Computed values

Calculations on an O atom (neighbours Ga at 1.88 Å (which has 4 O), Zn at 1.90 Å (3 O), Zn at 1.94 Å (4 O), Zn at 2.31 Å (5 O); 2.48 Å from the defect) at an O vacancy holding one H (charge +1; as H on metal; the missing O was bonded to 1 Ga and 2 Zn; nearest metals Ga at 1.7 Å, Zn at 2.0 Å, Zn at 2.1 Å, Ga at 3.0 Å and Zn at 3.4 Å) in a-Ga-Zn-O (cation ratio Ga:Zn = 1:2) with LAK on r2SCAN geometries (remark: such values missed their lab check; a learned potential made the glass) yield a C_Q(¹⁷O) of 3.08 MHz and an electric-field-gradient (EFG) asymmetry η of 0.29.
With LAK on r2SCAN geometries, we obtain for an O atom (bonded to 1 Ga and 2 Zn; 2.39 Å from the defect) at an O vacancy with one H 3.7 Å away (charge -1; as H on metal; the missing O was bonded to 2 Ga and 1 Zn; the metals nearest to the vacant site are Zn at 1.4 Å, In at 1.9 Å, Zn at 2.3 Å, Ga at 3.0 Å and Zn at 3.3 Å) in amorphous indium gallium zinc oxide with an atomic ratio of In:Ga:Zn = 1:1:2 (remark: such values missed their lab check; a learned potential made the glass; metals trap two of the electrons, and in HSE06 such forms are almost never as stable as charge +1) a C_Q(¹⁷O) of -3.49 MHz.
Calculations on an O atom (bonded to 3 Ga and 1 Zn; 3.09 Å from the defect) at an O vacancy holding one H (charge +1; as H on metal; the missing O was bonded to 2 Ga; nearest metals Ga at 1.8 Å, Ga at 2.4 Å, Zn at 2.7 Å, Ga at 2.9 Å and Zn at 3.0 Å) in amorphous indium gallium zinc oxide with an atomic ratio of In:Ga:Zn = 1:4:1 with r2SCAN (remark: such values missed their lab check; a learned potential made the glass; the sign means little, as η is near 1) yield a C_Q(¹⁷O) of 1.15 MHz and an electric-field-gradient (EFG) asymmetry η of 0.91.
Calculations on an O atom (bonded to 2 Ga and 2 Zn at 1.89 to 2.04 Å) in a-Ga-Zn-O (cation ratio Ga:Zn = 5:1) (defect-free, quenched sample 7) with r2SCAN (remark: such values missed their lab check; a learned potential made the glass) yield a C_Q(¹⁷O) of 3.06 MHz and an electric-field-gradient (EFG) asymmetry η of 0.67.
Calculations on an O atom (bonded to 3 In; 2.12 Å from the defect) at interstitial H (charge +1; as a hydroxyl; nearest metals Zn at 2.4 Å, In at 2.6 Å, In at 2.8 Å, In at 2.8 Å and In at 3.4 Å) in a-In-Zn-O (cation ratio In:Zn = 2:1) with LAK on r2SCAN geometries (remark: such values missed their lab check; a learned potential made the glass; includes a lasting rearrangement of the glass) yield a C_Q(¹⁷O) of 2.38 MHz.
With LAK on r2SCAN geometries, we obtain for an O atom (bonded to 3 In and 1 Ga; 2.91 Å from the defect) at an O vacancy (charge +2; the missing O was bonded to 3 In and 1 Ga; nearest metals In at 2.3 Å, In at 2.4 Å, Ga at 2.4 Å, In at 2.5 Å and Ga at 3.7 Å) in amorphous indium gallium zinc oxide with an atomic ratio of In:Ga:Zn = 3:2:1 (remark: such values missed their lab check; a learned potential made the glass; the sign means little, as η is near 1) a C_Q(¹⁷O) of 1.21 MHz.
With LAK on r2SCAN geometries, we obtain for an O atom (bonded to 2 In and 1 Ga; 3.69 Å from the defect) at an O vacancy (charge +2; the missing O was bonded to 2 In and 1 Ga; nearest metals In at 2.0 Å, Ga at 2.1 Å, In at 2.7 Å, Zn at 3.1 Å and Ga at 3.1 Å) in amorphous indium gallium zinc oxide with an atomic ratio of In:Ga:Zn = 4:1:1 (remark: such values missed their lab check; a learned potential made the glass) a C_Q(¹⁷O) of 4.37 MHz.
With r2SCAN, we obtain for an O atom (bonded to 3 In; 3.96 Å from the defect) at interstitial H (charge -1; as H on metal; nearest metals In at 1.9 Å, In at 2.0 Å, Zn at 2.7 Å, Ga at 2.9 Å and In at 3.4 Å) in amorphous indium gallium zinc oxide with an atomic ratio of In:Ga:Zn = 3:1:1 (remark: such values missed their lab check; a learned potential made the glass; usually not the lowest form at this charge) a C_Q(¹⁷O) of 5.45 MHz and an electric-field-gradient (EFG) asymmetry η of 0.29.
Calculations on an O atom (bonded to 2 Ga and 1 Zn at 1.80 to 1.95 Å) in amorphous Ga-Zn oxide (Ga:Zn = 1:1) (defect-free, quenched sample 4) with r2SCAN (remark: such values missed their lab check; a learned potential made the glass; the sign means little, as η is near 1) yield a C_Q(¹⁷O) of 4.66 MHz and an electric-field-gradient (EFG) asymmetry η of 0.93.
Calculations on an O atom (bonded to 2 Ga and 2 Zn; 2.49 Å from the defect) at an O vacancy holding one H (charge +1; as H on metal; the missing O was bonded to 1 In, 1 Ga and 2 Zn; nearest metals Zn at 1.8 Å, Zn at 1.9 Å, In at 2.2 Å, Ga at 2.3 Å and Zn at 3.4 Å) in amorphous indium gallium zinc oxide with an atomic ratio of In:Ga:Zn = 2:1:3 with r2SCAN (remark: such values missed their lab check; a learned potential made the glass) yield a C_Q(¹⁷O) of 3.87 MHz and an electric-field-gradient (EFG) asymmetry η of 0.81.
Calculations on an O atom (bonded to 4 In; 3.41 Å from the defect) at interstitial H (charge -1; as a hydroxyl; nearest metals Zn at 2.5 Å, In at 2.6 Å, In at 2.6 Å, In at 2.7 Å and In at 3.1 Å) in a-In-Zn-O (cation ratio In:Zn = 5:1) with LAK on r2SCAN geometries (remark: such values missed their lab check; a learned potential made the glass; it may ionize in a larger cell; metals trap two of the electrons, and in HSE06 such forms are almost never as stable as charge +1; includes a lasting rearrangement of the glass) yield a C_Q(¹⁷O) of -1.48 MHz.
Calculations on an O atom (bonded to 1 In and 2 Ga; 2.85 Å from the defect) at an O vacancy (charge 0; the missing O was bonded to 1 In and 2 Ga; nearest metals In at 1.7 Å, Ga at 1.8 Å, Ga at 2.8 Å, Ga at 3.1 Å and In at 3.3 Å) in a-In-Ga-O (cation ratio In:Ga = 1:2) with LAK on r2SCAN geometries (remark: such values missed their lab check; a learned potential made the glass; includes a lasting rearrangement of the glass) yield a C_Q(¹⁷O) of 4.89 MHz.
Calculations on an O atom (bonded to 3 In and 1 Ga; 3.42 Å from the defect) at an O vacancy (charge +2; the missing O was bonded to 3 Ga; nearest metals Ga at 2.0 Å, Ga at 2.2 Å, Ga at 2.3 Å, Ga at 3.2 Å and In at 3.5 Å) in amorphous In-Ga oxide (In:Ga = 1:1) with r2SCAN (remark: such values missed their lab check; a learned potential made the glass) yield a C_Q(¹⁷O) of -1.95 MHz and an electric-field-gradient (EFG) asymmetry η of 0.60.
Calculations on an O atom (bonded to 3 Ga; 3.14 Å from the defect) at an O vacancy (charge +2; the missing O was bonded to 1 In and 2 Ga; nearest metals Ga at 2.5 Å, In at 2.7 Å, In at 3.4 Å, Ga at 3.6 Å and Ga at 3.7 Å) in a-In-Ga-O (cation ratio In:Ga = 1:5) with HSE06 on r2SCAN geometries (remark: such values missed their lab check; a learned potential made the glass; includes a lasting rearrangement of the glass) yield a C_Q(¹⁷O) of 6.37 MHz.
Calculations on an O atom (bonded to 2 In and 2 Ga; 3.64 Å from the defect) at interstitial H (charge +1; as a hydroxyl; nearest metals In at 2.5 Å, In at 2.6 Å, In at 2.8 Å, In at 2.9 Å and Ga at 3.1 Å) in amorphous indium gallium zinc oxide with an atomic ratio of In:Ga:Zn = 2:3:1 with LAK on r2SCAN geometries (remark: such values missed their lab check; a learned potential made the glass) yield a C_Q(¹⁷O) of 2.02 MHz.
Calculations on an O atom (bonded to 1 In and 3 Zn; 2.93 Å from the defect) at an O vacancy holding two H (charge +2; as one H on metal and a hydroxyl; the missing O was bonded to 4 Zn; nearest metals Zn at 1.9 Å, Zn at 1.9 Å, Zn at 2.1 Å, Zn at 3.2 Å and Zn at 3.4 Å) in amorphous In-Zn oxide (In:Zn = 1:3) with LAK on r2SCAN geometries (remark: such values missed their lab check; a learned potential made the glass; the sign means little, as η is near 1) yield a C_Q(¹⁷O) of 2.09 MHz.